Simulation summary

ωB97M-V//ωB97X-D3(BJ) predicts that gaseous Ni(PF3) (name: (trifluorophosphine)nickel) has a Ni 4s contribution to the orbital occupied by the extra electron at the optimized anion geometry of 55 %, a P 3s contribution to the orbital occupied by the extra electron at the optimized anion geometry of 11 %, a Ni 3d contribution to the orbital occupied by the extra electron at the optimized anion geometry of 5 %, a fraction of the excess-electron orbital not spanned by the occupied free-atom shells at the anion equilibrium geometry of 28 % and a root-mean-square (RMS) radius of the orbital occupied by the extra electron in the geometry-optimized anion of 2.3 Å.